Calculated properties

[r2SCAN, harmonic] ordered Mg0.5Zn0.5Se (No. 115): maximum phonon frequency (r2SCAN) = 346 cm^-1, DFT (r2SCAN) frequency of the lowest-lying period-doubling lattice mode (imaginary taken as negative) = 51 cm^-1, ratio of the upper to the lower edge of the first phononic band gap (r2SCAN, 1 if gapless) = 1.218